Calculated properties

Crystal  Symmetry  Theory  Remark  Maximum zone-center phonon frequency (no LO-TO splitting) [1/cm]
CaRhNiGe2  I-4m2  PBEsol  without LO-TO splitting  271
Rh2InSn3  Fmm2  PBEsol  without LO-TO splitting  232